Crystal & Symmetry & System & Method & Remark & Result \\
\hline
Zr$_{5}$GeSb$_{3}$ & P6$_{3}$/mcm, No. 193 & r2SCAN-relaxed structure & r2SCAN+SOC & - & ballistic conductance per area (across the (0001) plane) 0.354 ×10¹⁵ S/m²; ballistic conductance per area (across the (10-10) plane) 0.246 ×10¹⁵ S/m²; ballistic conductance per area (across the (11-20) plane) 0.248 ×10¹⁵ S/m²; ballistic conductance per area (across the (10-11) plane) 0.320 ×10¹⁵ S/m² \\
YMoC$_{2}$ & Pnma, No. 62 & r2SCAN-relaxed structure, b < a < c & r2SCAN+SOC & - & ballistic conductance per area (across the (111) plane) 0.387 ×10¹⁵ S/m² \\
zirconium monobromide (ZrBr) & R-3m, No. 166 & r2SCAN-relaxed structure & HSE06 & without dispersion, so weakly bound layers or chains may lie too far apart; its Fermi surface is small, so slight doping could change this greatly; it has a gap, or nearly one, in some functional, so may be no metal & ballistic conductance per area (across the (0001) plane) 0.00185 ×10¹⁵ S/m²; ballistic conductance per area (across the (10-10) plane) 0.0213 ×10¹⁵ S/m²; ballistic conductance per area (across the (11-20) plane) 0.0211 ×10¹⁵ S/m²; ballistic conductance per area (across the (10-11) plane) 0.0212 ×10¹⁵ S/m² \\
IrIn$_{3}$ & P4$_{2}$/mnm, No. 136 & r2SCAN-relaxed structure & PBEsol & - & ballistic conductance per area (across the (001) plane) 0.170 ×10¹⁵ S/m²; ballistic conductance per area (across the (100) plane) 0.142 ×10¹⁵ S/m²; ballistic conductance per area (across the (110) plane) 0.139 ×10¹⁵ S/m²; ballistic conductance per area (across the (101) plane) 0.150 ×10¹⁵ S/m²; ballistic conductance per area (across the (111) plane) 0.149 ×10¹⁵ S/m² \\
ullmannite-type PdSbS & - & r2SCAN-relaxed structure & LAK & - & ballistic conductance per area (across the (001) plane) 0.196 ×10¹⁵ S/m²; ballistic conductance per area (across the (110) plane) 0.187 ×10¹⁵ S/m²; ballistic conductance per area (across the (111) plane) 0.184 ×10¹⁵ S/m² \\
hexagonal niobium diboride & - & - & PBEsol & not checked against measurements & ballistic conductance per area (across the (0001) plane) 1.27 ×10¹⁵ S/m²; ballistic conductance per area (across the (10-10) plane) 1.23 ×10¹⁵ S/m²; ballistic conductance per area (across the (11-20) plane) 1.24 ×10¹⁵ S/m²; ballistic conductance per area (across the (10-11) plane) 1.24 ×10¹⁵ S/m²; ballistic conductance per area (mean over all planes) 1.24 ×10¹⁵ S/m² \\
ZrPtAl & P-62m & r2SCAN structure & r2SCAN+SOC & - & ballistic conductance per area (across the (0001) plane) 0.579 ×10¹⁵ S/m²; ballistic conductance per area (across the (10-10) plane) 0.265 ×10¹⁵ S/m²; ballistic conductance per area (across the (11-20) plane) 0.259 ×10¹⁵ S/m²; ballistic conductance per area (across the (10-11) plane) 0.517 ×10¹⁵ S/m² \\
LiRhIn$_{2}$ & Fm-3m, No. 225 & - & TASK & not checked against measurements & ballistic conductance per area (across the (001) plane) 0.808 ×10¹⁵ S/m²; ballistic conductance per area (across the (110) plane) 0.770 ×10¹⁵ S/m²; ballistic conductance per area (across the (111) plane) 0.803 ×10¹⁵ S/m²; ballistic conductance per area (mean over all planes) 0.793 ×10¹⁵ S/m² \\
TiPtSi & Pnma, No. 62 & r2SCAN-relaxed structure, b < a < c & r2SCAN+SOC & - & ballistic conductance per area (across the (111) plane) 0.0730 ×10¹⁵ S/m² \\
AuTlSb & Pna2$_{1}$, No. 33 & structure optimized with r2SCAN, axes chosen so that b > a > c & PBEsol & without dispersion, so weakly bound layers or chains may lie too far apart & ballistic conductance per area (across the (001) plane) 0.110 ×10¹⁵ S/m²; ballistic conductance per area (across the (100) plane) 0.0973 ×10¹⁵ S/m²; ballistic conductance per area (across the (010) plane) 0.170 ×10¹⁵ S/m²; ballistic conductance per area (across the (110) plane) 0.118 ×10¹⁵ S/m²; ballistic conductance per area (across the (101) plane) 0.113 ×10¹⁵ S/m²; ballistic conductance per area (across the (011) plane) 0.128 ×10¹⁵ S/m² \\
Sr$_{3}$Tl$_{5}$ & Cmcm, No. 63 & r2SCAN-relaxed structure, b < a < c & r²SCAN & - & ballistic conductance per area (across the (111) plane) 0.248 ×10¹⁵ S/m² \\
LaRh$_{2}$Si$_{2}$ & I4/mmm, No. 139 & r2SCAN-relaxed structure & r²SCAN & - & ballistic conductance per area (across the (001) plane) 0.568 ×10¹⁵ S/m²; ballistic conductance per area (across the (100) plane) 0.401 ×10¹⁵ S/m²; ballistic conductance per area (across the (110) plane) 0.392 ×10¹⁵ S/m²; ballistic conductance per area (across the (101) plane) 0.446 ×10¹⁵ S/m²; ballistic conductance per area (across the (111) plane) 0.421 ×10¹⁵ S/m² \\